DFT results

Compound; Space group; Theory; ΔE_f [eV atom⁻¹]; measured
Y5AsTe5; C2/m; r²SCAN+rVV10; -1.70; -
UVSe3; Pnma; DFT-r2SCAN; -1.41; -
RhIr2Cu; P4mm; DFT-r2SCAN; 0.03; -
V2ReSi; Ama2; DFT-r2SCAN; -0.59; -
SrPd2InSn; P4/nmm; DFT-r2SCAN; -0.73; -
YSc2Pt2In3; Amm2; DFT-r2SCAN; -0.95; -
RbPbAlTe3; Cmcm; r²SCAN+rVV10; -0.77; -
PCl5; P4/n; r²SCAN+rVV10; -0.82; formation enthalpy -443.5 kJ/mol (298 K)